First-principles data

When the reaction SiH3Cl* → SiH2Cl* + H* on Si-terminated NiSi2(111) precovered with 5.2 CH2CHCH2 per nm² (1.15 nm² cell) is calculated with optB88-vdW//rev-vdW-DF2 (remark: the same calculation in rev-vdW-DF2 missed its lab check on clean surfaces' barriers; the layer has a lower arrangement that the search missed; the surface itself rearranges; the layer rearranges into a higher form than its reference, and a lower one may exist; the search may have missed a lower arrangement of the layer), the energy of the activated complex relative to the reactant in the gas phase is 1.18 eV and the E_TS(covered) − E_TS(clean), both relative to the gas phase is 0.97 eV.

When SiHCl3/GaAs(110), clean surface (molecular adsorption, coverage 0.74 nm⁻²) is calculated with rev-vdW-DF2//r²SCAN+rVV10 (remark: the same calculation in r2SCAN+rVV10 missed its lab check; at best metastable, as a reacted form is lower in r2SCAN+rVV10), the adsorption energy (negative if bound) is -0.40 eV.

When an O atom (bonded to 1 Ga and 2 Zn; 3.85 Å from the defect) at an O vacancy (charge +2; the missing O was bonded to 3 Zn; nearest metals Zn at 2.1 Å, Zn at 2.7 Å, Zn at 2.7 Å, Ga at 3.2 Å and Zn at 3.3 Å) in amorphous gallium zinc oxide with an atomic Ga:Zn ratio of 1:2 is calculated with LAK on r²SCAN geometries (remark: such values missed their lab check; a learned potential made the glass; includes a lasting rearrangement of the glass), the ¹⁷O quadrupole coupling constant (C_Q) is 3.29 MHz.

When a substitutional Pt impurity at the Zr site (Pt_Zr) in m-ZrO2 (net magnetization 0 μB (q = -2), 1 μB (q = -3)) is calculated with r2SCAN meta-GGA (remark: one charge is never the lowest (negative U); one charge would lose its carrier to a band; the host also self-traps holes; such barriers missed their lab check, and real ones can be far lower), the classical hole capture barrier at charge -3 from the configuration coordinate diagram is 1.67 eV.

We ran ωB97X-D3(BJ) on gaseous HfBrCl3 and found that its μ_tot is 0.10 D.

We ran DD-r²SCAN on a substitutional Na impurity at the Ca site (Na_Ca) in CaF2 (Fm-3m) (net magnetization 1 μB (q = 0), 0 μB (q = -1)) (remark: such values missed their lab check) and found that its Franck–Condon shift d_FC in charge state 0, from the geometry of charge state -1 is 2.59 eV, its S (q = 0, from the q = -1 geometry) is 51, its 1D effective phonon energy ħΩ, charge 0, 0/-1 CCD is 48 meV, its Franck–Condon shift d_FC in charge state -1, from the geometry of charge state 0 is 3.82 eV, its S (q = -1, from the q = 0 geometry) is 100 and its 1D effective phonon energy ħΩ, charge -1, 0/-1 CCD is 35 meV.

We ran HSE06 hybrid DFT on an interstitial H atom near the interface of a Si3N4 layer on Si(111) (0.3 Å into the Si from interface 1, bonded to 1 N at charge +1, bonded to 1 Si at charge -1, Fermi level at the VBM of Si, against H2 molecules) (remark: one site in one model; its depth differs with its charge; not checked against measurements) and found that its defect formation energy E_f for q = +1 is -0.67 eV.

When interstitial N (N_i) in ZrHfO4 (Pc) (net magnetization 1 μB (q = -2), 0 μB (q = -3)) is calculated with HSE06 + one-dimensional multiphonon theory (remark: one charge is never the lowest (negative U); the same atoms are lower as another defect; the host also self-traps holes; from an extrapolated curve; other routes probably dominate; such values missed their lab check badly, and real capture can be far faster), the hole capture cross-section σ_p at room temperature via direct multiphonon emission, defect charge q = -3 before capture is 7.9e-20 cm², the hole capture cross-section σ_p at 150 K via direct multiphonon emission, defect charge q = -3 before capture is 3.2e-20 cm², the hole capture cross-section σ_p at 450 K via direct multiphonon emission, defect charge q = -3 before capture is 2.6e-19 cm², the hole trapping coefficient at room temperature via direct multiphonon emission, trap charge state -3 prior to capture is 5.9e-13 cm³/s and the apparent activation energy E_σ for hole capture at charge -3, from the cross-section near 300 K is 0.06 eV.

When a surface Cu atom (bonded to 7 Cu, and to Cl of the adsorbate; 0.1 Å above the adsorbate-free surface's top heavy atom; one of 2 alike) beside the adsorbed product of the step SiH2Cl2 → SiH2Cl* + Cl* on clean (110) surface of copper (surface coverage 0.93 nm⁻²) is calculated with r²SCAN ΔSCF on r²SCAN+rVV10 geometries (remark: its lab check passed, but had no case like this; the product may have lower forms), the Cu 2p3/2 core-level binding energy (CLBE, Fermi-level reference, aligned to one measured peak) is 932.38 eV, the Cu 2p3/2 binding energy shift relative to the substrate peak is -0.42 eV, the initial-state term of ΔE_B(Cu 2p3/2) relative to the substrate line is -0.58 eV and the final-state relaxation term in BE(Cu 2p3/2) − BE(substrate Cu 2p3/2) is 0.16 eV.

We ran PBEsol on rescaled r²SCAN geometries on a free-standing 0.55 nm thick (001) film of HfSi2 (Cmcm) (3-atomic-layer-thick film) (remark: this method missed its lab check on elements' work functions) and found that its electron work function is 4.40 eV.

When Cr migration by the vacancy mechanism in Ni2Si (Pnma) (on Ni's site, paired with a vacancy of Ni, axes b < a < c) is calculated with optB86b-vdW on r²SCAN geometries, the m_Cr at the TS is 1.50 μ_B.

We ran r2SCAN meta-GGA on an extra scandium atom in organosilicate glass (SiCOH) in which every Si bears one methyl group (charge state q = +2, electron chemical potential at midgap, average over the cells' most stable sites) (remark: not checked against measurements; the glass is a bond-switching model) and found that its solution energy referenced to bulk Sc is 1.15 eV and its solution energy relative to a free scandium atom is -2.86 eV.

We ran HSE06 on r²SCAN geometries on an O atom (bonded to 4 In; 3.16 Å from the defect) at two interstitial H from a split H2 (charge 0; as one H on metal and a hydroxyl; the metals nearest to either H are In at 1.9 Å, In at 2.0 Å, In at 2.5 Å, In at 2.6 Å and In at 2.7 Å) in amorphous 10:1:1 indium-gallium-zinc oxide (remark: such values missed their lab check; a learned potential made the glass) and found that its ¹⁷O quadrupole coupling constant (C_Q) is 2.56 MHz.

We ran PBE0-D3(BJ) on r²SCAN+rVV10 geometries on one H2O molecule in a-Na2Si2O5 (at one cell's bottleneck, in a ring of 1 Na, 5 Si and 6 O atoms, centred 2.21 Å from the nearest atom of the undisturbed glass, closest contact H to O 1.58 Å) (remark: not checked against measurements; a learned potential made the glass; for the intact gas, which may also react with the glass; a lower path may be missing) and found that its activation energy for permeation, from the gas phase to the top of the easiest path through the glass is 0.12 eV and its activation energy for diffusion, from the most stable site to the top of the easiest path through the glass is 1.38 eV.

We ran r2SCAN meta-GGA on a Ga atom (bonded to 4 O; 2.74 Å from the defect) at interstitial H (charge -1; as a hydroxyl; nearest metals Zn at 2.3 Å, Ga at 2.4 Å, Ga at 2.5 Å, Ga at 2.7 Å and Ga at 2.8 Å) in amorphous gallium zinc oxide with an atomic Ga:Zn ratio of 2:1 (remark: not checked against measurements; a learned potential made the glass; metals trap two of the electrons; includes a lasting rearrangement of the glass; without the cell's charged background, about 0.2 eV higher per unit of positive charge; with the core hole its sign may differ) and found that its ΔE_B(Ga 1s, initial state) with respect to the pristine-film Ga average is 0.25 eV and its initial-state Ga 1s core-level binding energy shift relative to the same atom in the defect-free structure is 0.20 eV.

We ran HSE06 ΔSCF on r²SCAN+rVV10 geometries on a surface Hf atom (bonded to 4 O and 2 F, and to Cl of the adsorbate; 1.0 Å below the adsorbate-free surface's top heavy atom) beside intact adsorbed BCl3 on fluorinated monoclinic HfO2(001), with 7.6 bridging F per nm² (coverage 0.95 per nm²) (remark: its lab check passed, but had no case like this; one of several forms of this termination; the surface is metastable, as it has a lower form; partly dissociated, with a bond stretched by over 18%; its calibration, in a metal, may not carry over; less sure for a transition metal in a compound) and found that its Hf 4f7/2 core ionization energy (relative to the vacuum level of the surface with no adsorbate, calibrated using one experimental peak) is 23.14 eV.